First-principles data

Formula; Space group; Method; Density of states within about 0.2 eV of the Fermi energy [states/eV per atom]; Average band velocity magnitude at E_F [10⁵ m/s]
PdSn; P63/mmc; HISS; 0.361; 10.81